Calculated properties

PBEsol run on CaRh3Ga2 (P6/mmm), Pb substituting for Ga, 1 in 12 finished: substitution energy = 1.67 eV
r²SCAN run on BiSF (#186), neutral native S interstitial (S(i)), 24 atoms/cell (remark: doubtful: the cells may differ in a second way, such as a distortion that only some of them made, so their differences needn't come from the stated change) finished: largest shift of a host atom = 2.132 Å
HSE06 run on Co2P2O7 (#14), neutral O vacancy defect (v(O)) (site 1 of 4), 44 atoms/cell (remark: not the ground state) finished: mean outward shift of the defect site's first shell of neighbours = -0.436 Å, largest shift of a host atom = 0.733 Å
r²SCAN run on Pt2MgSrSi2 (#164), neutral Sr vacancy defect (v(Sr)), 54 atoms per supercell, pure elements as reference finished: formation energy = 3.91 eV
TASK run on scheelite-type VScO4 (#88), Lu substitutional on vanadium (Lu(V)), substitution level 1/8 finished: net spin moment of the cell = 2 μB, largest spin moment on one atom = 0.286 μB
LDA run on SnNi2U (#225) finished: density of states within about 0.2 eV of the Fermi level = 1.360 states/eV per atom, mean Fermi velocity = 1.729 10⁵ m/s
HSE06 run on NiRu4V3 (#139), (100) face, thickness t = 10.5 Å finished: work function = 4.74 eV
HSE06 run on CrZrTaC3 (Imm2) finished: density of states within about 0.4 eV of the Fermi level = 0.147 states/eV per atom, spin polarisation near the Fermi level = 22.91 %, largest spin moment on one atom = 2.491 μB